formula  symmetry  case  theory  result
Li2Cu2TiS4  I-42m, #121  -  PET-MAD-S 1.6 (machine-learned potential)  lowest optical phonon at the zone centre (negative if imaginary) 83.92 cm⁻¹; mean lattice thermal conductivity at 300 K 4.544 W/(m K); lattice thermal conductivity across the c axis at 300 K 5.327 W/(m K); lattice thermal conductivity along the c axis at 300 K 2.978 W/(m K); mean lattice thermal conductivity at 300 K with a single isotope of each element 4.577 W/(m K)
BeZn3Se4  Pm, #6  +2.4% biaxial strain in the (010) plane  PBEsol  lowest optical phonon at the zone centre (negative if imaginary) 56.60 cm⁻¹; mean electronic relative permittivity 6.997; long-wavelength refractive index (mean over directions) 2.645